formula	symmetry	system	method	remark	result	measured
monoclinic C₇H₄BrNS	P2₁, #4	-	rVV10	-	average electron effective mass 2.25 m₀	-
FeNi9Cu2	P4/mmm	-	DFT-PBEsol	-	average volume per atom 10.6 Å3/atom	-
GaCoFeV	F$\bar{4}$3m	+1.6% uniaxial strain along [001]	MS1	-	average volume per atom 11.6 Å3/atom	-
Cd$_6$MgS$_7$	R3m	+1.5% biaxial strain in the (0001) plane	DFT-PBEsol	-	average volume per atom 24.9 Å3/atom	-
Ca$_2$Sr$_2$SiGe	Imma	-3% biaxial strain in the (001) plane	CHGNet 0.3.0+D3(BJ) (machine-learned potential)	doubtful: it relaxed to a cell whose proportions differ from the given one's by over 8%	strain-induced change in total energy 7.135 meV per atom; average of the two in-plane principal stresses (tension taken as positive) -1.301 GPa	-
CoPd4In	Cmmm	on the lattice of AuPd4In	DFT-r2SCAN	-	polycrystalline P-wave velocity 4.003 km/s; isotropic aggregate V$_S$ 1.894 km/s; Debye temperature derived from elastic moduli 251.4 K	-
Ag$_5$LaSe$_4$	C2/m	-	DFT-r2SCAN	-	minimum first-shell coordination distance d$_{min}$ of La 3.015 Å; distance from lanthanum to the furthest atom in its first coordination sphere 3.075 Å	-
Pt$_2$B	Pnnm	at 4 GPa	rSCAN	-	density of states N(E) averaged over approximately E$_F$ ± 0.2 eV 0.216 states/eV per atom	-
manganese(II) sulfide	P6$_3$/mmc	-	DFT-PBEsol	not the ground state	polycrystalline P-wave velocity 6.800 km/s; isotropic aggregate V$_S$ 3.902 km/s; Debye temperature derived from elastic moduli 558.0 K	MnS (NaCl type, Fm-3m): Debye temperature 419 K (from elastic constants)
CoTaSi	P$\bar{4}$2m	-	DFT-r2SCAN	-	density of states N(E) averaged over approximately E$_F$ ± 0.4 eV 0.339 states/eV per atom; E − E(F$\bar{4}$3m ordering) 365.7 meV per atom	-
CaZrSiGeO7	P1	-2.4% biaxial strain in the (001) plane, other dimensions held	HSEsol	-	theoretical minimum direct band gap 6.564 eV	-
PbMgSSe	P$\bar{6}$m2	-	DFT-PBEsol	without LO-TO splitting	top zone-centre optical mode 347 cm⁻¹	-